First-principles data

compound & system & functional & remark & result \\
\hline
amorphous-phase In$_{2}$O$_{3}$ & In atom (bonded to 6 O; 3.29 Å from the defect) at an O vacancy holding one H (charge +1; as H on metal; the missing O was bonded to 3 In; nearest metals In at 2.3 Å, In at 2.7 Å, In at 2.8 Å, In at 2.8 Å and In at 3.6 Å) & LAK on r²SCAN geometries & such values missed their lab check, which had only other elements; a learned potential made the glass; the sign means little, as η is near 1 & nuclear quadrupole interaction constant C_Q(¹¹⁵In) -123 MHz \\
In-Ga-Zn oxide (amorphous, 3:1:2 metal atomic ratio) & In atom (bonded to 5 O at 2.10 to 2.13 Å), quenched structure 4, no defects & LAK on r²SCAN geometries & such values missed their lab check, which had only other elements; a learned potential made the glass & nuclear quadrupole interaction constant C_Q(¹¹⁵In) 306 MHz \\
amorphous InGaZnO$_{4}$ with a low mass density of 5.53 g cm⁻³ & In atom (bonded to 5 O; 3.26 Å from the defect) at interstitial H (charge -1; as a hydroxyl; nearest metals Zn at 2.4 Å, Zn at 2.5 Å, Zn at 2.6 Å, In at 3.3 Å and Ga at 3.4 Å) & LAK on r²SCAN geometries & such values missed their lab check, which had only other elements; a learned potential made the glass; it may ionize in a larger cell; metals trap two of the electrons, and in HSE06 such forms are almost never as stable as charge +1; includes a lasting rearrangement of the glass & nuclear quadrupole interaction constant C_Q(¹¹⁵In) -262 MHz \\
In-Ga-Zn oxide (amorphous, 2:1:1 metal atomic ratio) & In atom (bonded to 5 O and 1 H; to 5 O without the defect; 1.88 Å from the defect) at interstitial H (charge -1; as H on metal; nearest metals In at 1.8 Å, In at 1.9 Å, Ga at 2.8 Å, In at 3.4 Å and Ga at 3.5 Å) & LAK on r²SCAN geometries & such values missed their lab check, which had only other elements; a learned potential made the glass; usually not the lowest form at this charge & nuclear quadrupole interaction constant C_Q(¹¹⁵In) 61 MHz \\
In-Ga-Zn oxide (amorphous, 10:1:1 metal atomic ratio) & In atom (bonded to 6 O at 2.12 to 2.26 Å), quenched structure 4, no defects & HSE06 on r²SCAN geometries & such values missed their lab check, which had only other elements; a learned potential made the glass & nuclear quadrupole interaction constant C_Q(¹¹⁵In) -117 MHz \\
a-In-Zn-O (cation ratio In:Zn = 5:1) & In atom (neighbours O at 2.11, 2.21, 2.22, 2.23 and 2.30 Å; H at 1.87 Å; nearest metal Zn at 3.08 Å; 1.87 Å from the defect) at interstitial H (charge -1; as H on metal; nearest metals In at 1.9 Å, In at 1.9 Å, Zn at 2.8 Å, Zn at 2.9 Å and In at 3.1 Å) & HSE06 on r²SCAN geometries & such values missed their lab check, which had only other elements; a learned potential made the glass; usually not the lowest form at this charge; includes a lasting rearrangement of the glass & nuclear quadrupole interaction constant C_Q(¹¹⁵In) -184 MHz; η (EFG) 0.40 \\
a-In-Zn-O (cation ratio In:Zn = 1:2) & In atom (bonded to 6 O; 3.80 Å from the defect) at an O vacancy (charge +2; the missing O was bonded to 4 In; nearest metals In at 2.1 Å, In at 2.2 Å, In at 2.4 Å, In at 2.8 Å and Zn at 3.0 Å) & HSE06 on r²SCAN geometries & such values missed their lab check, which had only other elements; a learned potential made the glass; includes a lasting rearrangement of the glass & nuclear quadrupole interaction constant C_Q(¹¹⁵In) 246 MHz \\